Calculated properties

With PBEsol, we obtain for B substituting for Si (site 2 of 3) in Hf2WSi3C6 [P3m1] (1 in 9) a near-Fermi-level density of states (DOS, window half-width ≈ 0.4 eV) of 0.240 states/eV per atom.

Calculations on HfOZr$_{3}$ [Pm$\bar{3}$m, no. 221] with LDA yield a near-Fermi-level density of states (DOS, window half-width ≈ 0.4 eV) of 0.870 states/eV per atom.

With PBEsol, we obtain for W substituting for Rh (W$_{Rh}$) (12-fold site) in Al$_{5}$Rh$_{2}$ [P6$_{3}$/mmc, no. 194] (1 out of 8) a near-Fermi-level density of states (DOS, window half-width ≈ 0.4 eV) of 0.312 states/eV per atom.

With PBEsol, we obtain for Ag$_{10}$In$_{3}$Sb$_{2}$Sn [Pm, no. 6] a near-Fermi-level density of states (DOS, window half-width ≈ 0.4 eV) of 0.319 states/eV per atom.

With r²SCAN+rVV10, we obtain for Al$_{10}$CuMo$_{4}$Ni [Pmmm, no. 47] a near-Fermi-level density of states (DOS, window half-width ≈ 0.4 eV) of 0.420 states/eV per atom.

Calculations on neutral In on the Ni site (In$_{Ni}$) (site 2 of 2) in InNi$_{6}$Sb [P$\bar{6}$m2, no. 187] (24-site supercell) with PBEsol yield a near-Fermi-level density of states (DOS, window half-width ≈ 0.4 eV) of 0.729 states/eV per atom.

Calculations on a neutral O vacancy defect (Vac$_{O}$) (next to 2 Ru) in Ba$_{3}$BiO$_{9}$Ru$_{2}$ [P$\bar{3}$m1, no. 164] (30-site supercell) with HSEsol yield a near-Fermi-level density of states (DOS, window half-width ≈ 0.4 eV) of 0.355 states/eV per atom.

With PBEsol, we obtain for Ag$_{2}$CoY$_{8}$ [C2/m, no. 12] a near-Fermi-level density of states (DOS, window half-width ≈ 0.4 eV) of 0.981 states/eV per atom.